First-principles data

PBEsol on HSE06 geometries gives the Al–Sr complex (Al_La–Sr_La) in A-type La2O3 (charge 0, spin 1/2, about C1 symmetry, nucleus: La with 7 O at 2.33 to 2.70 Å, 2.63 Å from the atom with the most spin) (remark: a lower, rearranged state exists; the isotropic part lacks core polarization) a ¹³⁹La isotropic hyperfine coupling constant of -11.6 MHz and an anisotropic ¹³⁹La hyperfine coupling constant b (A∥ = a + 2b) of 24.3 MHz.
PBEsol on HSE06 geometries gives La on Hf's site next to a vacancy of O in HfO2 (Pca21) (charge 0, spin 1/2, on the O site with 3 Hf at a mean 2.10 Å, about C1 symmetry, nucleus: La with 7 O at 2.30 to 2.82 Å, part of the defect, 3.68 Å from the atom with the most spin) (remark: hardly checked against measurements for such a metal; the electron may be partly the host's own; the isotropic part lacks core polarization) a ¹³⁹La isotropic hyperfine coupling constant of 382 MHz and an anisotropic ¹³⁹La hyperfine coupling constant b (A∥ = a + 2b) of 44.2 MHz.
r2SCAN on HSE06 geometries predicts that Ca on Al's site next to La on Al's site in α-Al2O3 (R-3c) (charge 0, spin 1/2, about C1 symmetry, nucleus: La with 10 O at 2.14 to 2.99 Å, part of the defect, 4.09 Å from the atom with the most spin) (remark: the isotropic part lacks core polarization) has a ¹³⁹La isotropic hyperfine coupling constant of 62.4 MHz and an anisotropic ¹³⁹La hyperfine coupling constant b (A∥ = a + 2b) of 66.4 MHz.